DFT results

When AlGa3Sb2Bi2 (C2) is calculated with DFT-PBE, the average volume per atom is 31.7 A^3/atom.

We ran DFT-PBEsol on a substitutional Mo impurity at the W site in KRbWCl6 (F-43m) (substitution level 1/4) and found that its D(E) averaged from about 0.4 eV below to about 0.4 eV above E_F is 0.800 states/eV per atom.

We ran DFT-r2SCAN on a cesium cadmium bromide(10-10) slab (P63/mmc) (film thickness 13.2 Å) and found that its ionization potential (IP) is 6.08 eV.

We ran MACE-MPA-0 (machine-learned potential) on a neutral O vacancy (next to 1 Hf and 2 Sn) in HfSnO4 (Cmmm) (24-atom cell, μ_i = μ_i(pure element)) and found that its defect formation energy is 4.61 eV.

When TaNb3CN3 (P4mm) is calculated with DFT (LDA), the D(E) averaged from about 0.4 eV below to about 0.4 eV above E_F is 0.407 states/eV per atom.

When a substitutional Te impurity at the P site in GaAl2PAs2 (Cm) (substitution level 1/6) is calculated with r²SCAN+D3(BJ)-ATM (remark: doubtful), the substitution energy E_sub is 1.66 eV.

When a Sr2H3I(11-20) slab (P-3m1) (film thickness 10.6 Å) is calculated with DFT-HSE06, the ionization potential (IP) is 4.15 eV.

We ran DFT (LDA) on an orthorhombic nickel germanide(100) slab (film thickness 13.5 Å) and found that its D(E) averaged from about 0.2 eV below to about 0.2 eV above E_F is 0.484 states/eV per atom.

We ran rev-vdW-DF2 on a two-dimensional crystal of MoSn2S6 (R-3) (2 layers thick) (remark: doubtful: the cells may differ in a second way, such as a distortion that only some of them made, so their differences needn't come from the stated change) and found that its cleaving energy is 0.26 J m⁻².

We ran DFT-PBE on ZnCd3O4 (Pm-3m) (remark: doubtful: the cell and its end members may not have kept one structure) and found that its excess enthalpy over a mechanical mixture of Fm-3m CdO and Fm-3m ZnO is 65.80 meV per atom.

Experiment gives BiSI (Pnma) an ionisation energy of 6.1 eV (approximate; BiOI contamination observed on sample surface). When the (010) surface of demicheleite-(I) (BiSI) (Pnma) (8.3 Å film) is calculated with DFT-PBE, the ionization potential (IP) is 5.73 eV.

We ran DFT-PBE on IrRhPt2O8 (Pmmm) and found that its D(E) averaged from about 0.4 eV below to about 0.4 eV above E_F is 0.530 states/eV per atom.